DFT results

| Compound | Space group | Case | Functional | Remark | Result |
|---|---|---|---|---|---|
| α-quartz SiO₂ | P3₂21, #154 | H interstitial defect, charge 0, spin 1/2, about C2 symmetry, nucleus: Si with 4 O at 1.61 Å, 2.81 Å from the atom with the most spin, mean of 2 alike | DFT-HSE06 | this charge is never the stable one; the isotropic part lacks core polarization | isotropic hyperfine constant a(²⁹Si) 1.44 MHz; b(²⁹Si) (A∥ = a + 2b) -0.65 MHz |
| F⁻ attack on a Si(OH)₃-NHCH₃ cluster representing SiCN with Si–N bond rupture in aqueous medium | - | 3 additional explicit water molecules, 1 M etchant, associative mechanism | r2SCAN-D4/SMD//B3LYP-D4 | this method missed its lab check; the change with temperature is unreliable; ωB97M-V's Si-N barriers are far below those from measured etch rates | lg(k/s⁻¹) per bond from Eyring theory at 80 °C and c(etchant) = 1 mol/L 6.0 |
| clean Cu(111) | - | reaction HfCp2Me2 → Hf(C5H5)2Me* + Me* (HfCp2Me2 = bis(cyclopentadienyl)dimethylhafnium), A = 0.88 nm² per cell | optB88-vdW//r2SCAN+rVV10 | r2SCAN+rVV10 missed its lab check on barriers; a lower path may exist | energy barrier with respect to the adsorbed state 0.96 eV; ETS relative to the separated reactants 0.09 eV |
| zinc-blende SiGe | - | S interstitial defect, ordered phase of the alloy, lowest-energy point on the hopping path | DFT-PBEsol | a rival form or path lies close; not checked against measurements | lowest principal value of the force dipole tensor at defect charge q = 0 (positive when it dilates the crystal) 3.1 eV; intermediate eigenvalue of the elastic dipole tensor in charge state 0 (positive for lattice expansion) 5.3 eV; largest eigenvalue of the defect force-dipole tensor at charge 0 (positive when the defect expands the lattice) 21.3 eV |
| reaction Mo(CH2CHCH2)Cp(CO)2* → MoCp(CO)2* + CH2CHCH2* on Mo(110) precovered with 4.6 H per nm² | - | in-plane cell area 1.75 nm² | harmonic transition-state theory on rev-vdW-DF2 | this method missed its lab check on clean surfaces' barriers; only an estimate, as no saddle converged; may be too fast, as any rise to the separated fragments isn't counted | log10 of the reactive sticking probability at 300 °C, assuming no blocking by the layer 0.0 |
| aqueous species Zn(CH₃S)(H₂O)₄⁺ | - | distorted trigonal bipyramidal, singlet, ligand bound by 1 thiol S; ligand, in any protonation state: methanethiolate | ωB97M-V/SMD//B3LYP-D4 with no outer waters | - | Wiberg bond order from Zn to the ligand's thiol S 0.41; WBI_min(Zn–OH2) 0.07; maximum zinc–water bond order (Wiberg) 0.11 |
| P-doped Si₃Ge (P-4m2, 0.694% of Si sites substituted, 2.5×10²⁰ cm⁻³) | - | ordered alloy, periodic array of neutral dopants, site beside 4 Si, at the undoped r2SCAN lattice, site symmetry -42m, no spin-orbit coupling | LAK on r2SCAN geometries | not checked against measurements; another form is close in energy, and other methods may prefer it | doping-induced valence band edge shift (aligned at the host cores) -0.014 eV; retained spectral weight at the valence band maximum (VBM) 98 %; projection of the VBM state onto P 0.3 %; conduction-band shift ΔEc relative to the undoped crystal, aligned at the host cores -0.016 eV; unfolded spectral weight of the conduction band minimum 100 %; P character at the bottom of the conduction band 0.5 % |
| disordered RuO2 layer on Ru(0001), with 3.8 OH per nm² (a model of ruthenium's native oxide) | - | RuO4 adsorbed, 1.57 nm² cell | RPBE//r2SCAN+rVV10 | not checked against measurements; a structure isn't fully relaxed; includes a rearrangement of the surface; its electronic state is in doubt; one patch of a glass that a learned potential made | non-dissociative adsorption energy (negative if bound) 0.29 eV |
| reaction 2 CoH(PF3)4(g) + 9 Al(CH3)3(g) + 7/2 H2(g) → Co2Al9(s) + 8 PF3(g) + 18 CH3(g) + 9 CH4(g) | - | - | optB88-vdW//rev-vdW-DF2 | this method missed its lab check, putting depositions too far uphill | ΔE_elec of reaction 27.23 eV; Gibbs free energy of reaction at 200 °C and 1 bar partial pressure of each gas 13.33 eV; Gibbs free energy of reaction at 300 °C and 1 bar partial pressure of each gas 10.71 eV; Gibbs free energy of reaction at 400 °C and 1 bar partial pressure of each gas 8.16 eV |
| electron-induced dipolar dissociation of gaseous CCl₂BrI into Br⁻ and CCl₂I⁺ | - | - | ωB97M-V//ωB97X-D3(BJ) | not checked against measurements | thermodynamic threshold energy at 0 K 6.73 eV |
| RhAl | Pm3̄m, #221 | free-standing wire, 0.81 nm across and running along [111],, 20-atom Al₁₀Rh₁₀ repeat unit, axial transport at 300 K | PBEsol + non-self-consistent spin-orbit coupling on rescaled r2SCAN geometries | not checked against measurements | ballistic conductance for a Fermi level shift of -0.2 eV 3.04 G₀; ballistic conductance for a Fermi level shift of -0.1 eV 3.73 G₀; ballistic conductance for a Fermi level shift of +0.1 eV 3.31 G₀; ballistic conductance for a Fermi level shift of +0.2 eV 4.28 G₀ |
| cyclo[CCHCH(O)CHCH]* + O* → cyclo[CCCH(O)CHCH]* + OH* on Ir(211) | - | - | rev-vdW-DF2 | not checked against measurements | ΔrE for separately adsorbed species 0.01 eV |
| CCCC* dissociation into CCC* and C* on the Al/Ir-terminated IrAl(110) surface | - | - | optB88-vdW//rev-vdW-DF2 | not checked against measurements | ΔrE for separately adsorbed species 0.82 eV |
| elementary step C₂H₆* → C₂H₅* + H* at the Al/Co-terminated (110) surface of CoAl | - | - | RPBE//rev-vdW-DF2 | not checked against measurements | ΔrE for separately adsorbed species 0.20 eV |
| reaction RhCp(CO)2* → Rh(CO)2* + (Cp)* on Rh(111) precovered with 5.1 H per nm² | - | in-plane cell area 1.57 nm² | rev-vdW-DF2 | this method missed its lab check on clean surfaces' barriers; only an estimate, as no saddle converged; DFT didn't follow the whole path | energy barrier for the surface reaction from the adsorbed initial state 0.53 eV; ETS − E(gas-phase reactant) -2.60 eV |
| H-passivated Si(100)-2×1 with each dimer atom bonded to one H | - | reaction Si-H* + Si2H6 → Si-SiH3* + SiH4, A = 1.18 nm² per cell | r2SCAN+rVV10 | this method missed its lab check on barriers | energy barrier with respect to the adsorbed state 2.17 eV; ETS relative to the separated reactants 1.83 eV |
| two hydrogen atoms substituting for one oxygen atom in a low-density amorphous InGaZnO₄ model (5.24 g/cm³) | - | average over sites, Fermi energy at the conduction band bottom, with respect to ½O₂ and ½H₂ | HISS | a learned potential made the glass; not checked against measurements | formation energy of the defect in the +2 charge state 4.04 eV; formation energy of the defect in the 0 charge state 4.06 eV |
| the aqueous cleavage of the Si-O bond of Si(OH)2-O in the ring Si(OH)2O(SiH2O)4 (a cluster model of SiO2) by H3PO4 | - | 3 further explicit waters, etchant at 1 mol/L, associative path | r2SCAN-D4/SMD//B3LYP-D4 | this method missed its lab check; in ωB97M-V/SMD it lies below a neighboring minimum, so is no barrier from that side | relative Gibbs energy of TS1 (Si-O formation, 25 °C, separated reactants taken as zero) 43.9 kJ mol⁻¹ |
| gas-phase oxidative addition of SiH₂Cl₂ to Ir(CH₂CHCH₂)(CO)₂ to form IrH(CH₂CHCH₂)(SiHCl₂)(CO)₂ | - | - | r2SCAN-D4//ωB97X-D3(BJ) | the same calculation in ωB97M-V missed its lab check on transition metals' reaction enthalpies | ΔH_rxn at 298 K -93.3 kJ mol⁻¹ |
| HfNi₃ | P6₃/mmc, #194 | - | r2SCAN + Boltzmann transport with electron-phonon scattering | this method missed its lab check on Hall coefficients for a constant mean free path; so anisotropic that a polycrystal's value can lie far from the mean | ordinary low-field Hall coefficient RH for B ∥ a at 295 K (negative for electrons) 29.4 ×10⁻¹⁰ m³/C; ordinary Hall resistivity per unit field ρH/B at 295 K for weak B along c (negative for electron-like conduction) 68.8 ×10⁻¹⁰ m³/C; direction-averaged ordinary low-field Hall coefficient RH at 295 K (negative for electrons) 42.5 ×10⁻¹⁰ m³/C; μ_Hall (295 K, e-ph scattering only, from direction-averaged quantities) 240 cm² V⁻¹ s⁻¹ |
| the gas-phase dissociative ionization e⁻ + Ag(PMe3) → Ag + PMe3⁺ + 2 e⁻ | - | - | r2SCAN-D4//ωB97X-D3(BJ) | not checked against measurements | thermodynamic threshold energy at 0 K 8.18 eV |
| S substituting for Co at the Σ9 (221)[1-10] symmetric tilt grain boundary in fluorite CoSi2 | - | 2.36 solute atoms per nm² | DFT-r2SCAN | the solute's site lies off the boundary plane; the solute changed the boundary's structure | nearest-neighbour S–Si spacing (minimum) 2.28 Å; S solute Bader net charge -1.49 e; Δδn (normal expansion, relative to clean GB) 0.18 Å |
| fluorinated α-Al2O3(0001), with 15.3 F per nm² | - | ligand transfer F* + GeCl4 → Cl* + GeFCl3, which hands Cl to a top Al atom (originally bonded to 3 O and 3 F), 1.37 nm² cell | HSE06-D3(BJ)//r2SCAN+rVV10 | not checked against measurements; a surface atom is also pulled from its site | ΔE_rxn (separated reactants → adsorbed products, before desorption) 2.14 eV |
| monoclinic HfO2 | P21/c | Al on Hf's site next to interstitial F, charge -1, spin 1/2, about C1 symmetry, nucleus: Hf with 8 O at 2.04 to 2.33 Å, 2.22 Å from the atom with the most spin | DD-PBE0 on HSE06 geometries | this charge is never the stable one; the isotropic part lacks core polarization | A_iso(¹⁷⁷Hf) -21.2 MHz; ¹⁷⁷Hf dipolar HFC A_dip (A∥ = A_iso + 2A_dip) -0.54 MHz |
| TS of the protolysis ZrCl₄(g) + N₂H₄(g) → Zr(NH₂NH)Cl₃(g) + HCl(g) | - | singlet-state reaction | ωB97X-D3(BJ) | - | interatomic distance R(H-Cl) of the incipient bond 1.29 Å; Mayer bond order of the forming H-Cl bond 0.92 |
| amorphous In-Ga-Zn-O (In:Ga:Zn = 2:2:1) | - | O atom (of a hydroxyl; neighbours In at 2.17 Å (which has 6 O), In at 2.24 Å (6 O), In at 2.28 Å (6 O); H at 0.988 Å; 0.99 Å from the defect) at interstitial H (charge +1; as a hydroxyl; nearest metals In at 2.3 Å, Ga at 2.6 Å, In at 2.6 Å, In at 2.7 Å and Ga at 2.9 Å), broadening = 1 eV, energy calibrated to expt. ZnO peak | LAK with a full core hole on r2SCAN geometries | not checked against measurements; a learned potential made the glass | O K-edge absorption cross section at the 1st of 2 peaks 1.01 Mb; O K-edge XAS peak cross-section (peak 2 of 2) 1.33 Mb |
| HF adspecies on the Si termination of Mo₃Si(110) | - | - | optB88-vdW//rev-vdW-DF2 | the same calculation in rev-vdW-DF2 missed its lab check | binding energy to the surface (negative if bound) -0.26 eV |
| MoP | P6̄m2, #187 | one H atom captured by the P monovacancy, H adjacent to 3 Mo and 1 P | DFT-r2SCAN | - | nearest H–Mo separation 2.04 Å; nearest H–P separation 2.51 Å; d(H–V_P) with the vacancy at the nearest ideal P site 0.69 Å |
| post-reactive complex for RhCl₃ + AlI₃ → RhCl₂I + AlClI₂ (ligand exchange, gas phase) | - | spin multiplicity 1 | PW6B95-D3(BJ)//ωB97X-D3(BJ) | not checked against measurements; a ground state's spin is unsure | enthalpy relative to the separated reactants at 298 K -281.4 kJ mol⁻¹ |
| gas-phase reaction TeBr2 → TeBr + Br | - | - | PBE0-D3(BJ) | - | length of the Te-Br bond to the dissociating ligand before dissociation 2.474 Å; total Wiberg-Mayer bond order to the leaving ligand 0.95; relaxed bond stiffness (inverse compliance) of the bond being cleaved 201 N/m; sum of Bader atomic charges over the leaving ligand in the reactant -0.34 e; De to unrelaxed fragments 244 kJ mol⁻¹ |
| monolayer MoS2, with one top S in 16 missing | - | etch step HCl(g) → Cl (on 1 Mo) + H (on 2 Mo) (HCl splitting its H-Cl bond, starting over Mo and S), surface area of 1.40 nm² per cell | r2SCAN+rVV10 | - | r(Cl-H) at the TS, bond broken 1.64 Å; minimum possible magnitude of the TS imaginary frequency 886 cm⁻¹ |
| D03 Cu₃Al | - | - | r2SCAN + Boltzmann transport with electron-phonon scattering | this method missed its lab check on Hall coefficients for a constant mean free path; the lattice has imaginary phonons at 295 K in one or more functionals; the phonons aren't converged | ordinary RH at 295 K (low-field limit, negative if electron-like) 0.317 ×10⁻¹⁰ m³/C; μ_Hall (T = 295 K, e-ph scattering only) 7.4 cm² V⁻¹ s⁻¹ |